First-principles data

Q: What does r²SCAN+rVV10 give for the etch step (*O)3SiF + HF(g) → (*O)2SiF2 + *OH (HF breaking the Si-O back bond) on α-cristobalite SiO₂(101) with 4.9 ≡Si-OH per nm² (one OH per surface Si bearing it) (1.63 nm² surface cell)?
A: The d(Si–F) of the new bond in the product is 1.58 Å and the d(O–H) of the new bond in the product is 0.96 Å.

Q: What does r²SCAN+rVV10 give for the etch step (*Si)SiF3 + F2(g) → *SiF + SiF4(g) (F2 breaking the last Si-Si back bond; once the site has reacted with 2 HF) on H-terminated Si(111) with one H per top-layer Si atom (1.15 nm² surface cell)?
A: The d(Si–F) of the new bond in the product is 1.63 Å.